DFT results

GaNi in #221, on the lattice of RuGa by PBEsol => mean nearest-neighbour distance 2.589 Å, mean Ni-site bond distance (CN = 8) 2.589 Å